DFT results

crystal  space group  case  theory  remark  result
elemental ruthenium (Ru)  P6_3/mmc  substitutional lithium atom  PBEsol + defect scattering theory  -  residual resistivity in the dilute limit (averaged over directions) 6.40 μΩ cm per at.%
HCOOH on clean Si(100)-p(2×2) with buckled dimers  -  intact molecule, surface coverage 0.85 nm^-2  ωB97M-V//r2SCAN+rVV10  the same calculation in r2SCAN+rVV10 missed its lab check; at best metastable, as a reacted form is lower in r2SCAN+rVV10  adsorption energy (negative if bound) -1.72 eV